Calculated properties

1. CuGeAsTe (space group R3m): r2SCAN+rVV10 net magnetization 0.00 Bohr magnetons per atom
2. ScAl7P8 (space group P3m1): r²SCAN net magnetization 0.00 Bohr magnetons per atom
3. LiScCo2Sn2 (space group P-3m1): r²SCAN net magnetization 0.00 Bohr magnetons per atom
4. V5Pd25Te8 (space group I4/m): GGA-PBEsol net magnetization 0.00 Bohr magnetons per atom
5. Cu2HgGeTeSe3 (space group Cm): r2SCAN+rVV10 net magnetization 0.00 Bohr magnetons per atom
6. Ge4Se (space group Cmcm): r2SCAN+rVV10 net magnetization 0.00 Bohr magnetons per atom
7. ThHfPd6 (space group P6_3/mmc): r²SCAN net magnetization 0.00 Bohr magnetons per atom
8. Hg2Au11In11Se24 (space group P2): HSEsol net magnetization 0.00 Bohr magnetons per atom